Computed values

B1 Ga1 Nb1 Ta1 in Cm by optB88-vdW (remark: doubtful: it includes the strain energy of another functional's geometry) -> energy of mixing from Ta2GaB and Nb2GaB in the R3m structure -0.483 meV/atom